We ran r2SCAN on HSE06 geometries on the magnesium-hydrogen pair (Mg_Ga–H_i) in cubic gallium phosphide (charge -1, spin 1/2, about Cs symmetry, nucleus: Ga with 4 P at 2.32 to 2.37 Å, 7.76 Å from the atom with the most spin) (remark: this charge is never the stable one; the isotropic part lacks core polarization; in a test radical the isotropic part was over 25% off the all-electron value) and found that its ⁶⁹Ga isotropic hyperfine coupling is 138 MHz and its ⁶⁹Ga anisotropic hyperfine parameter b (A∥ = a + 2b) is 4.25 MHz.

When Na on Zn's site next to a vacancy of O in wurtzite ZnO (P63mc) (charge -1, Cs symmetry, atom: the defect's Na, with 3 O as neighbours) is calculated with PBEsol at r2SCAN's lattice, the Einstein frequency along the stiffest axis (all other atoms fixed) is 281 cm-1.

When the second transition state in the aqueous cleavage of the Si-O bond of Si(OH)2-O in the ring Si(OH)2O(SiH2O) (a cluster model of strained SiO2) by H3PO4 with H3O⁺ (3 further explicit waters, etchant at 1 mol/L, its parts already together, associative path; at this point: Si-O breaks and H transfer) is calculated with ωB97M-V/SMD//B3LYP-D4, the Wiberg bond index of the Si–O bond to the leaving group is 0.39, the intrinsic atomic orbital (IAO) charge on the Si center is 1.89 e and the partial charge on the leaving oxygen from intrinsic atomic orbital analysis is -0.92 e.

When W diffusion along the coincidence interface of Mo(001) with TiN(001) (matched at 8:9 surface cells, rotated by 45°, TiN strained by -0.7% and -0.7%) is calculated with RPBE (remark: the same calculation in r2SCAN missed its lab check; an idealized interface), the segregation energy relative to the most stable site in bulk Mo (negative = favourable) is 0.15 eV.

We ran rev-vdW-DF2 on SiI2CH2CHCH2* → CH2CHCH2* + SiI2* on Co/Si-terminated CoSi2(110) (remark: not checked against measurements; an adsorbate has partly split) and found that its energy of reaction with all species adsorbed separately is 0.41 eV.

When the •Ge≡O3 defect near the GeO2/Ge(001) interface (3.7 Å into the amorphous GeO2 from interface 2, total charge 0, reaction: Ge-H + NH3 → Ge-NH2 + H2) is calculated with HSE (remark: one path at one site in one model; the bonds that change differ from those named; not checked against measurements), the activation energy of the forward reaction is 1.28 eV.

We ran RPBE//r2SCAN+rVV10 on the reaction N-TiCl3* + NH3 + NH3 → N-TiCl2(NH2)* + NH3·HCl (co-reactant's ligand exchange; following N-H* + TiCl4 → N-TiCl3* + HCl; the grafted Ti is bonded to one N and two NH of the surface) on TiN(111), with a full layer of NH in the places of the next N (0.93 nm² surface cell) (remark: r2SCAN+rVV10 missed its lab check on barriers; a higher saddle may lie on the way; the saddle covers only a later part of the step; the saddle covers only part of the step; the saddle may be that of another motion) and found that its activation energy from the adsorbed state is 0.51 eV, its transition state energy with respect to the isolated reactants is 0.01 eV and its Ea,rev (from an intermediate) is 0.39 eV.

We ran rev-vdW-DF2 on the transfer of one oxygen atom from HCHO* to the surface, leaving CH2*, on Rh(111) initially covered with 1.9 Cp rings/nm² (surface cell area 1.57 nm²) and found that its stretched C-O bond length in the TS geometry (bond breaking) is 2.10 Å, its absolute value of the transition-state imaginary frequency, frozen slab is 394 cm-1, its net adsorbate charge at the transition state from Bader analysis is -0.76 e and its ZPE correction to the forward barrier is -0.08 eV.